Formula	Space group	System	Method	Result
tetragonal Cu1 Ir4 Ni1 W2	P4/nmm	+1.5% isotropic strain within the (001) plane	r2SCAN	unit-cell parameter a 3.950 Å; lattice constant c 14.45 Å; density ρ 18.55 g/cm³; mean nearest-neighbor separation 2.674 Å; minimum distance from Ni to its nearest neighbors 2.672 Å; longest center-to-vertex distance in the Ni coordination polyhedron 2.793 Å
tetragonal Sc5 Se4 Sn1	I4/m	-	r2SCAN	formation enthalpy -1.6 eV atom⁻¹
monoclinic Bi1 S3 Sb3 Te3	Pm	-	r2SCAN+D3(BJ)	average volume per atom 30 A^3/atom
Ti6Ge2Ta	P-62m	-	HISS+SOC	calculated energy gap 0.0 eV
B2 RuGa	-	-1.5% isotropic strain within the (001) plane	SCAN	DOS near E_F (about ±0.2 eV) 0.789 states/eV per atom; mean magnitude of the group velocity on the Fermi surface 5.338 10⁵ m/s; strain energy E_s 6.250 meV/atom; mean in-plane normal stress in the tension-positive convention -5.496 GPa
hexagonal Fe3 Ge1 Mn2	P6_3/mmc	-	PBEsol	C13 117.2 GPa; C33 355.1 GPa; C44 64.40 GPa; maximum spin magnetic moment on a single atom 2.916 Bohr magnetons; Poisson's ratio (Hill) 0.294; polycrystalline P-wave velocity 6.040 km/s
tetragonal B2 Fe1 W2	P4/mbm	-	LDA	DOS near E_F (about ±0.2 eV) 0.568 states/eV per atom; spin polarisation near the Fermi level -48.17 %; maximum spin magnetic moment on a single atom 1.280 Bohr magnetons
tetragonal As4 Hg1 Mg1 Pb2	I-4	-	MACE-MPA-0+D3(BJ) (machine-learned potential)	formation enthalpy 0.1 eV atom⁻¹
monoclinic Ca2 O6 Rh1 Zn1	C2/m	external pressure of 2.5 GPa	LAK	maximum spin magnetic moment on a single atom 1.456 Bohr magnetons
Cr2GaC MAX phase	P63/mmc	-	HSE06	C33 394.8 GPa; C44 175.0 GPa; Poisson's ratio (Hill) 0.218; polycrystalline P-wave velocity 7.769 km/s; transverse acoustic velocity v_T in polycrystalline form 4.664 km/s; elastic Debye temperature θ_D 697.8 K
monoclinic Al1 As1 P1 Y1	Cm	-	HSE06	calculated minimum direct band gap 0.730 eV; median optical transition energy E_med 4.029 eV
trigonal C3 Nb1 Si2	P3m1	external pressure of 6 GPa	PBEsol	DOS near E_F (about ±0.4 eV) 0.232 states/eV per atom
orthorhombic TiSiO4 (titanium orthosilicate)	Cmmm	fixed GeSiO4 cell	HSE06	calculated minimum direct band gap 2.760 eV
monoclinic Hg2 S6 Sn1 Zn3	C2	-	PBEsol	density ρ 6.794 g/cm³; mean nearest-neighbor separation 2.539 Å; unit-cell parameter a 6.487 Å; unit-cell parameter b 11.22 Å; lattice constant c 6.468 Å; conventional unit-cell parameter β 109.4 °
hexagonal C1 In1 Mo1 Ti1	P6_3mc	-	HSE06	formation enthalpy -0.5 eV atom⁻¹
Ti4PbC3	P63/mmc	-	PET-OMAD-S (machine-learned potential)	average volume per atom 13 A^3/atom